Simulation summary

trigonal SrMg2N2(0001) on top of rhombohedral MgPSe3(0001) / r2SCAN+rVV10 with HSE06 band edges / valence band offset of SrMg2N2 with respect to MgPSe3: 2.02 eV / conduction band offset of SrMg2N2 with respect to MgPSe3: 1.96 eV
Ta4AlC3 [P63/mmc] / r2SCAN meta-GGA / bulk modulus: 249 GPa [lab value: bulk modulus 260 GPa]
amorphous Zr0.8Sc0.2O1.9 on a 4H-SiC substrate / dielectric-dependent PBE0 (remark: a learned potential made the glass) / computed Eg of the dielectric: 5.72 eV
Fm-3m KI(110) on Pm-3m BaSnO3(110) / r2SCAN+rVV10 with HSE06 band edges / valence band offset of KI with respect to BaSnO3: 1.47 eV / conduction band offset of KI with respect to BaSnO3: 3.60 eV
P-62m Pd2Si(11-21) on I4/mcm CuAl2(211) / r2SCAN+rVV10 / W_sep: 2.76 J/m² / minimum interfacial distance: 2.35 Å / work function difference (Pd2Si minus CuAl2): 0.823 eV
P42/mnm TaO2(110) on C2/c LaNbO4(010) / r2SCAN+rVV10 / minimum interfacial distance: 1.93 Å / interface dipole: 0.335 eV
tetragonal Ni3P(101)/monoclinic Nb2O5(001) interface / r2SCAN+rVV10 (remark: this method failed a lab check: work of separation) / W_sep: 1.00 J/m²
2D heterostructure BN/Bi2Te2Se / r2SCAN+rVV10 / binding energy Eb: 14.1 meV/Å^2 / interlayer distance: 3.60 Å / interface dipole: -0.218 eV